Calculated properties

Bi₂Pd [I4/mmm, tetragonal]
functional: PET-OMat-S (machine-learned potential)
remark: doubtful: it includes the strain energy of another functional's geometry
formation energy per atom: -0.18 eV per atom

Sc2ZnSnO6 [P-6m2]
functional: MACE-MPA-0 (machine-learned potential)
V/N: 12.5 Å3/atom